DFT results

Hf in place of one Nb atom 3.3 Å below the Si-terminated NbSi2(10-12) surface / rev-vdW-DF2 (remark: this method missed its lab check on pure metals) / substitution energy of Hf for Nb relative to bulk Hf and bulk Nb: 0.13 eV / energy of the impurity at this site relative to the same kind of site 4.1 Å deep (negative means more stable here): -0.09 eV